DFT results

| Crystal | Symmetry | Functional | Remark | Alloy formation enthalpy from the I-42m parent compounds NaLaZr2O6 and NaLaHf2O6 [meV/atom] |
|---|---|---|---|---|
| NaLaHfZrO6 | I-4 | PBE | doubtful: the cell and its end members may not have kept one structure | 0.218 |